First-principles data

| Formula | Space group | Case | Method | Remark | me* [m0] | measured |
|---|---|---|---|---|---|---|
| HfGeSi4N8 | Pm | - | optB86b-vdW | - | 0.95 | - |
| Ba3B6SnGeO16 | P1, no. 1 | - | PBE | - | 0.80 | - |
| Mg2ZnAl2Si3N8 | Pm, no. 6 | - | PBEsol | - | 0.37 | - |
| ScAlInGaO6 | R3, no. 146 | - | PBE | - | 0.33 | - |
| KLaTi2O6 | I-42m, no. 121 | - | LDA | - | 0.92 | - |
| Al4SbAs2P | P-42m, no. 111 | - | PBE+SOC | - | 0.19 | - |
| TiO2 | P42/nmc | - | PBEsol | - | 0.69 | TiO2 (anatase, I41/amd): electron mass 1 m_e (approximate) |
| Ag4Al3InTe8 | C2, no. 5 | - | RPBE | - | 0.10 | - |
| WMoO6 | Pm | - | PBE | doubtful | 0.84 | - |
| YInSc2Al2N6 | C2, no. 5 | - | r2SCAN | doubtful | 0.52 | - |
| Cd8TeS3Se4 | R3m, no. 160 | - | PBEsol | - | 0.06 | - |
| Al4InGaTe2Se4 | - | two-dimensional structure | PBEsol | doubtful | 0.44 | - |
| ordered In0.4Al0.6As | C2, no. 5 | - | PBE+D3(BJ) | - | 0.07 | - |
| MgSnGeO5 | Amm2, no. 38 | - | r2SCAN | - | 0.30 | - |
| InAlO3 | C2/m, no. 12 | - | PBE | - | 0.29 | - |
| Ge2PbSiN4O2 | P1, no. 1 | - | mBJ | - | 0.65 | - |